Computed values

Co4HfZrSi4 (Cmmm) by DFT-PBEsol => average distance between Zr and its 16 nearest neighbours 2.941 Å